Within r2SCAN+rVV10//rev-vdW-DF2, the elementary step RuCl2(CO)3* → RuCl2(CO)2* + CO* on Ru(0001) at an B precoverage of 23.6 nm⁻² (1.02 nm² cell) (remark: the same calculation in rev-vdW-DF2 missed its lab check on clean surfaces' barriers; the surface itself rearranges; the layer has a lower arrangement that the search missed; the barrier may be too high, as the path starts above the reactants' lowest state; the saddle has no imaginary mode on a rigid slab; the search may have missed a lower arrangement of the layer; a lower path, on which other bonds change too, may exist) is found to have an activation barrier relative to the adsorbed reactant of 0.56 eV. Within TASK, the As_Ga point defect near the Al2O3/As-terminated GaAs(001) heterointerface (8.1 Å into the GaAs from interface 2, the lower As-terminated (001) face of GaAs against Al2O3, at a site bonded to 4 As) (remark: one site in one model; shallow levels aren't counted) is found to have a stable charge state at the VBM of GaAs of 2 e and a thermodynamically stable charge state at EF = E_CBM in GaAs of 0.00 e. An ordered monolayer of the phosphonic acid C11H25O4P (R-PO(OH)2 → RPO3H* + H*, R = 11-hydroxyundecyl, H* on a surface anion) on adsorbate-free wurtzite-structure ZnO(10-10) (3.98 molecules per nm², 2 per cell) was studied in rev-vdW-DF2 (remark: this kind of calculation missed its lab check; such changes were mostly too negative; a proton has passed between the heads, so the equation gives their average form), where its WF shift vs. uncoated substrate (flat-band vacuum-level step) equals 0.77 eV. The etch reaction 1/2 La2O3(s) + 3 Hacnac(g) → La(acnac)3(g) + 1.5 H2O(g) (acnac = 4-iminopent-2-en-2-olate) of bulk La2O3 in P-3m1 was studied in rev-vdW-DF2//r2SCAN+rVV10 (remark: only r2SCAN+rVV10 has a lab check's verdict), where its overall reaction energy per atom removed equals 0.85 eV. Cl grain-boundary diffusion in fcc Au along the Σ5 (210)[001] symmetric tilt boundary was studied in DFT-PBEsol (remark: the same calculation in r2SCAN missed its lab check; may depend on the cell's width), where its Q along [1-20] (formation + migration) equals 0.92 eV, its change in diffusion activation energy from bulk to boundary (direction of lowest activation energy) equals -0.07 eV and its effective boundary activation energy with segregation, Qgb + E_seg, minus the bulk activation energy (lowest-Q direction) equals -0.96 eV. Within r2SCAN+rVV10, GaN with 16.7% cation-site In doping in the layered-hexagonal (h-BN-type) phase, layers held planar (clamped to the wurtzite phase's (0001) plane at +3% biaxial strain, one quasi-random Ga40In8N48 cell) is found to have an average effective coordination number of Ga of 3.3, an average length of bonds to Ga of 1.913 angstrom, an average effective coordination number of In of 4.1, an average length of bonds to In of 2.128 angstrom, an average effective coordination number of N of 3.2 and an average length of bonds to N of 1.933 angstrom. AlCl2I adsorbed on Al/Cu-terminated η2-CuAl(001) (axes b < c < a) was studied in optB88-vdW//rev-vdW-DF2 (remark: the same calculation in rev-vdW-DF2 missed its lab check), where its adsorbate binding energy (negative = attractive) equals -2.39 eV and its reaction energy to form it from solid aluminum and gaseous HCl, HI and H2 equals -5.55 eV. Within PBE0-D3(BJ)/SMD//B3LYP-D4 with no outer waters, the aqueous half-reaction [TiF(OH)4]⁻ + H2O + H⁺ + e⁻ ⇌ [TiF(OH)3(H2O)2]⁻ (remark: the same calculation in ωB97M-V/SMD missed its lab check; the method's mean absolute error on like measurements is 0.38 V) is found to have a standard reduction potential vs. SHE of -0.77 V. Within HSE06-D3(BJ)//r2SCAN+rVV10, the etch step *InCl2 + Cl2(g) → *InCl2-Cl + Cl (on 1 As and 1 In), where Cl is shared with In (Cl2 splitting its Cl-Cl bond; once the site has reacted with 2 Cl2) on bare In0.5Ga0.5As(110) (1.46 nm² cell) (remark: not checked against measurements; a surface atom is also pulled from its site; the alloy is an ordered stand-in; the reacting atom has left the lattice) is found to have a ΔE_rxn (separated reactants → product) of -1.70 eV. the reaction Ir(hfac)(CO)2* + O* → Ir(CF3C(O)CC(CF3)O)(CO)2* + OH* on Ir(211) precovered with 5.5 O per nm² (1.82 nm² cell, hfac: hexafluoroacetylacetonate) was studied in RPBE//rev-vdW-DF2 (remark: the layer rearranges into a higher form than its reference, and a lower one may exist; the search may have missed a lower arrangement of the layer; the clean surface's cell may differ in width), where its ΔETS relative to the clean surface (gas-phase reference for both) equals 2.80 eV. Within DFT-r2SCAN, the In_{Si} defect in Ru1 Si1 in No. 221 is found to have a partial charge on indium from Bader analysis of 0.79 e, a local magnetic moment on In of 0 Bohr magnetons, a defect relaxation volume of 7.7 Å³, a shortest In-Ru interatomic distance of 2.62 angstrom and a shortest In-Si interatomic distance of 2.94 angstrom. Within DFT-r2SCAN, an O atom (bonded to 2 Ga and 1 Zn; 3.95 Å from the defect) at an O vacancy holding one H (charge -1; as H on metal; the missing O was bonded to 3 Ga and 1 Zn; nearest metals Ga at 1.5 Å, Ga at 1.8 Å, Zn at 2.2 Å, Ga at 2.4 Å and Zn at 3.4 Å) in amorphous mixed oxide of indium, gallium and zinc in the atomic proportions 1:4:1 (remark: not checked against measurements; a learned potential made the glass; it may ionize in a larger cell; metals trap two of the electrons, and in HSE06 such forms are almost never as stable as charge +1; without the cell's charged background, about 0.2 eV higher per unit of positive charge; with the core hole its sign may differ) is found to have an initial-state chemical shift of the O 1s binding energy from its mean in the defect-free film of -0.27 eV and an O 1s BE shift (initial state only, same atom, defective minus pristine) of -0.05 eV. An O atom (bonded to 4 Zn; 2.77 Å from the defect) at an O vacancy holding one H (charge -1; as H on metal; the missing O was bonded to 1 In and 2 Zn; nearest metals Zn at 1.2 Å, In at 1.8 Å, Zn at 2.0 Å, Zn at 3.2 Å and Zn at 3.3 Å) in amorphous mixed oxide of indium, gallium and zinc in the atomic proportions 2:1:3 was studied in HSE06 on r2SCAN geometries (remark: such values missed their lab check; a learned potential made the glass; it may ionize in a larger cell; metals trap two of the electrons, and in HSE06 such forms are almost never as stable as charge +1), where its oxygen-17 quadrupolar coupling C_Q equals 2.08 MHz. The band of the bend of SiH bonded to three Si (8 modes per cell) at the reacting site after the step SnCl4(g) → SnCl3* + Cl* (at two bonded surface atoms (bare Si and bare Si)) on otherwise H-terminated Si(110) (1.3 nm² cell) was studied in r2SCAN+rVV10 (remark: the product may have lower forms), where its min. harmonic freq. in the band equals 606 1/cm and its position of the band's highest-lying mode in the harmonic approximation equals 655 1/cm. the reaction SiH3CH3* → CH3* + SiH3* on Si-terminated Mo3Si(110) precovered with 7.4 CH3 per nm² (1.35 nm² cell) was studied in harmonic transition-state theory on RPBE//rev-vdW-DF2 (remark: the layer has a lower arrangement that the search missed; the layer rearranges into a higher form than its reference, and a lower one may exist), where its base-10 logarithm of the reaction probability per incident gas molecule at 300 °C, if not blocked by the layer equals -23.9. the reaction Si3H8* → SiH3SiHSiH3* + H* on Si-terminated MnP-type RhSi(011) (axes b < a < c) precovered with 4.4 CH2CHCH2 per nm² (1.58 nm² cell) was studied in rev-vdW-DF2 (remark: this method missed its lab check on clean surfaces' barriers; the saddle has no imaginary mode on a rigid slab; the barrier may be too low, as DFT didn't follow the whole path), where its activation barrier relative to the adsorbed reactant equals 1.26 eV and its apparent activation barrier, referenced to the gas-phase reactant equals 0.82 eV.